Calculated properties

AlEt3 adsorbed on Si(111), with one CH3 on each top Si atom, molecularly adsorbed at 0.87 per nm² / r2SCAN+rVV10 / surface preparation energy (distortion to the adsorption geometry) 0.01 eV / adsorbate contribution to the deformation energy 0.02 eV / adsorbate-slab interaction energy, excluding deformation energies -0.62 eV / nonlocal dispersion component of E_ads -0.39 eV
one Zr atom on free-standing monolayer 1H-MoS2 with a vacancy of one Mo and all its six S neighbours / HSE06+rVV10 on r2SCAN+rVV10 geometries (remark: the same calculation in r2SCAN+rVV10 missed its lab check; the empty opening is metastable) / adsorption energy at the most stable site, relative to the isolated atom (positive = bound) 8.59 eV / lowest-energy-site energy with respect to an adatom on the pristine monolayer -5.46 eV
molybdenum in Im3̄m, Ga solute–vacancy exchange jump into a neighboring Mo site, jump vector (0.5, 0.5, 0.5) in fractional coordinates, jump length 2.73 Å / PBEsol + a wind-force scattering model (remark: the same calculation in r2SCAN missed its lab check; its sign is often wrong in transition metals) / electron-wind parameter K = ρZ_wind for I ∥ jump vector, counted negative when the wind drives the atom along the electron flow 39 uOhm cm
L12 MgAg3 in Pm-3m / TASK (remark: not checked against measurements) / combined area of the spin-up and spin-down Fermi surfaces 35.2 Å⁻² / average Fermi velocity 15.1 ×10⁵ m/s / density of states at the Fermi level 0.256 states/(eV atom)
Ni₂H in P3̄m1 / r2SCAN+rVV10//rev-vdW-DF2 (remark: not checked against measurements) / Gibbs formation energy at 200 °C under 1 bar H₂, from solid Ni, harmonic phonons 0.110 eV atom⁻¹ / Gibbs formation energy at 300 °C under 1 bar H₂, from solid Ni, harmonic phonons 0.130 eV atom⁻¹ / Gibbs formation energy at 400 °C under 1 bar H₂, from solid Ni, harmonic phonons 0.149 eV atom⁻¹
dimolybdenum carbide in Pbcn, Cu diffusing by the vacancy mechanism, Mo-site substitution plus Mo vacancy, a < c < b cell convention / PBEsol on r2SCAN geometries (remark: not checked against measurements; activation energies built on it missed their lab check) / activation energy for migration in the [001] direction 2.92 eV / upper-bound migration barrier for diffusion in the (010) plane 2.95 eV / upper bound on the barrier to 3D long-range migration, E_m 3.03 eV / maximum saddle-point energy of the dopant-moving jumps, with the lowest dopant–vacancy pair as zero 1.10 eV
zinc-blende aluminum arsenide, substitutional F on the As site, neutral charge state, relaxed off-site F, interstitial-vacancy-like configuration / r2SCAN + T-matrix and Boltzmann transport (remark: this method missed its lab check) / defect density threshold for 10% suppression of κ_ph at T = 300 K 2.3e+18 cm^-3 / defect density threshold for 50% suppression of κ_ph at T = 300 K 3e+19 cm^-3
low-cristobalite SiO₂(101) carrying 4.9 single silanol (≡Si–OH) sites per nm², etch step (*O)3Si(OH) + H2O(g) → (*O)2Si(OH)2 + *OH (H2O breaking the Si-O back bond, with a neighbouring group of the surface as the proton's relay), simulation cell of 1.63 nm² / r2SCAN+rVV10 / Si-O distance at the transition state (a bond that the reaction forms) 1.80 Å / O-H distance at the transition state (a bond that the reaction forms, shorter of two) 1.09 Å / O-H distance at the transition state (a bond that the reaction forms, longer of two) 1.31 Å / O-H distance at the transition state (a bond that the reaction breaks, shorter of two) 1.12 Å / O-H distance at the transition state (a bond that the reaction breaks, longer of two) 1.41 Å / silicon–oxygen separation in the transition state for the bond that breaks 1.90 angstrom
fcc Cu(111)/hcp Ru(0001)/fcc Cu(111) junction with 2 atomic layers of Ru, listed from the bottom up, coherent, strained by up to 6.5%, close-packed rows parallel, the two leads aligned / GGA-PBEsol (remark: the same calculation in r2SCAN missed its lab check; an idealized interface; a layer is distorted or partly rebuilt) / interfacial adhesion energy between the Ru and the upper Cu 3.79 J/m²
OH-terminated amorphous HfO₂ (6.7 OH nm⁻²), reaction OH* + BuSH → SBu* + H2O (BuSH = butanethiol), A = 1.19 nm² per cell / ωB97M-V//r2SCAN+rVV10 (remark: not checked against measurements; one patch of a glass that a learned potential made) / reaction energy from the separated reactants to the adsorbed products -0.56 eV / ΔE, separated reactants → separated products 0.88 eV / by-product desorption energy 1.43 eV
hexagonal gallium nitride, antisite Ga on the N sublattice, spin-polarized, total moment 0 μB at charge state +4 and 1 μB at charge state +3 / DD-r2SCAN (remark: one charge is never the lowest (negative U); such values missed their lab check) / vertical PL energy, conduction band electron captured by the defect at q = +4 1.77 eV / vertical defect-to-conduction-band transition energy, initial charge +3 3.22 eV / E_em^vert (h⁺ capture, initial q = +3) 0.47 eV / vertical photoionization energy for hole emission from charge state +4 1.92 eV
the gas-phase dissociative electron attachment e⁻ + SiH(NCO) → Si(NCO) + H⁻ / B2GP-PLYP-D3(BJ)//ωB97X-D3(BJ) (remark: not checked against measurements) / thermochemical threshold at 0 K 2.51 eV